Computed values

compound & space group & case & theory & remark & result \\
\hline
MgZn$_{2}$S$_{3}$ & Imm2 & vacancy on the sulfur sublattice, site 4d at 0 0.17 0.26, in the growth that favours it most & r2SCAN with HSE06 band edges & - & formation energy with the Fermi level at midgap 2.17 eV \\
3C-SiC & - & silicon-vacancy-assisted migration of silicon-site gallium, -2 charge state, unpaired electrons: 3 & RPA+ on HSE06's orbitals & The lowest form has the vacancy as far from the guest as the definition allows, so they may repel, and be kept together only by the definition; If the spin changes on the way, to 1 unpaired electrons, the barrier in r2SCAN could be as low as 3.69 eV; If the spin changes on the way, to 1 unpaired electrons, the barrier in HSE06 could be as low as 3.60 eV; HSE06's gap at that k-point is only 0.49 eV in one structure, and the RPA is unsure at small gaps; The program warned of lost_moment; this method missed its lab check & barrier to long-range migration in 3D 3.86 eV \\
VMn$_{2}$NiP$_{2}$(001) slab & Pmc2$_{1}$ & top layer half a layer of V, then Mn & r2SCAN meta-GGA & - & E$_{vac}$ − E$_{F}$ 3.50 eV \\
BeSiAsP & I2$_{1}$2$_{1}$2$_{1}$ & chromium substituting for beryllium & HSE06 hybrid DFT & - & (0/+) level relative to the valence band maximum 0.54 eV; (0/+) level's depth below the conduction band minimum 0.99 eV; (-/0) level relative to the valence band maximum 1.35 eV; (-/0) level's depth below the conduction band minimum 0.18 eV \\
kawazulite (Bi$_{2}$Te$_{2}$Se) & - & lead substituting for bismuth & DD-RSH-CAM & - & (-/0) level relative to the valence band maximum 0.00 eV; (-/0) level's depth below the conduction band minimum 0.58 eV \\
corundum-type Mg$_{4}$Ta$_{2}$O$_{9}$ & - & - & r2SCAN meta-GGA & - & Ta–O nearest-neighbor distance 1.90 angstrom; Mg–O nearest-neighbor distance 2.02 angstrom \\
Pr5Si2O8(SeO3)3F & P-1 & O vacancy, site 2i at 0.35 0.69 0.32 & r2SCAN with HSE06 band edges & further charges may be stable & 300 K emission peak width (FWHM) for capture of a VBM hole by the 0 charge state 0.67 eV \\
Sc12Fe6Sn & Im-3 & - & r2SCAN meta-GGA & - & DOS(E$_{F}$) (with SOC) 0.86 per eV per atom \\
Ba$_{0.625}$Sr$_{0.375}$Gd$_{2}$O$_{4}$ & Pnma & randomly mixed alloy & r2SCAN meta-GGA & - & mixing energy 4.3 meV/atom; Ω (regular solution model) 0.130 eV per shared site; net spin magnetization 0.00 Bohr magnetons per atom; calculated density 7.47 g/cm3; relative volume of mixing ΔV$_{mix}$/V$_{Vegard}$ 0.2 % \\
Ag2ZnGeSe4 & I-4 & - & r2SCAN meta-GGA & - & volume 24.8 Å^3/atom \\
ZrNb$_{2}$Te$_{6}$ & C2/m & - & r2SCAN+rVV10 & - & interlayer binding energy without relaxation of the isolated layer 26.0 meV/Å^2; center-to-center distance between adjacent layers in the bulk 6.71 angstrom; distance of closest approach between atoms of different layers 3.62 angstrom \\
hexagonal La$_{2}$O$_{3}$ & P$\bar{3}$m1 & hafnium substituting for lanthanum neighboring silicon substituting for lanthanum & HSE06 hybrid DFT & - & net spin moment at charge +2 0 Bohr magnetons \\
CdS & P6$_{3}$mc & cobalt substituting for cadmium, site 2b at 1/3 2/3 0.17, in the growth that favours it most & r2SCAN+rVV10 with HSE06 band edges & further charges may be stable & formation energy with the Fermi level at midgap 0.18 eV \\
Ba$_{2}$AlNbO$_{6}$ & Fm$\bar{3}$m & vacancy on the niobium sublattice & r2SCAN with HSE06 band edges & - & (-/0) level relative to the valence band maximum 1.69 eV; (-/0) level's depth below the conduction band minimum 2.79 eV; (4-/-) level relative to the valence band maximum 1.71 eV; (4-/-) level's depth below the conduction band minimum 2.78 eV; (5-/4-) level relative to the valence band maximum 1.95 eV; (5-/4-) level's depth below the conduction band minimum 2.53 eV \\
Bi$_{8}$Te$_{9}$ & R$\bar{3}$m & neutral vacancy on the tellurium sublattice, site 6c at 0 0 0.06, Te-rich & r2SCAN+rVV10 & - & ΔE$_{f}$ without atomic relaxation 1.91 eV; ΔM$_{net}$ 0.0 Bohr magnetons \\
Sr$_{2}$Ti$_{3}$O$_{8}$ & C2/m & aluminum substituting for titanium, site 2a at 0 0 0 & HSE06 hybrid DFT & - & (-/+) level relative to the valence band maximum 1.30 eV; (-/+) level's depth below the conduction band minimum 3.20 eV \\
SrNb$_{2}$O$_{6}$(20$\bar{1}$) slab & C2/m & top layer O, then Nb & r2SCAN meta-GGA & - & position of filled surface states above the valence band edge 0.61 eV; mean tensile surface stress (τ$_{11}$ + τ$_{22}$)/2 -0.6 N/m \\
Ca$_{5}$Bi$_{3}$F & I4/mcm & oxygen substituting for bismuth, site 8h at 0.34 0.84 0, in the growth that favours it most & r2SCAN+rVV10 with HSE06 band edges & - & formation energy with the Fermi level at midgap 2.00 eV \\
Ba$_{2}$PtZrO$_{6}$ & Fm$\bar{3}$m & vacancy on the barium sublattice, in the growth that favours it most & r2SCAN with HSE06 band edges & further charges may be stable & formation energy at the VBM for charge state -1 4.09 eV; formation energy at the VBM for charge state -2 4.58 eV \\
TiW$_{3}$ & Fm$\bar{3}$m & single aluminum impurity atom & r2SCAN meta-GGA & it replaces W & dissolution enthalpy under solute-saturated conditions 0.60 eV; volume change -0.1 Å³ per solute atom \\
LaNbO4 & I41/a & La vacancy & HSE06 hybrid DFT & - & (3-/-) level relative to the valence band maximum 1.54 eV; (3-/-) level's depth below the conduction band minimum 4.24 eV \\
C$_{4}$H$_{14}$F$_{2}$N$_{2}$O$_{10}$P$_{2}$U$_{2}$(10$\bar{2}$) slab & P$\bar{1}$ & top layer OF, then 2 H, from the bulk band edges & HSE06 hybrid DFT & - & electron affinity 3.51 eV \\
Ru$_{2}$HfSi & Fm$\bar{3}$m & nitrogen substituting for silicon, in the growth that favours it most & r2SCAN with HSE06 band edges & further charges may be stable & formation energy at the VBM for charge state 0 5.55 eV; formation energy at the VBM for charge state -1 5.55 eV; formation energy at the VBM for charge state -3 5.76 eV \\
InNbO$_{4}$ & C2/m & magnesium substituting for indium & DD-RSH-CAM & - & (0/+) level relative to the valence band maximum 1.94 eV; (0/+) level's depth below the conduction band minimum 4.56 eV; (-/0) level relative to the valence band maximum 2.09 eV; (-/0) level's depth below the conduction band minimum 4.41 eV \\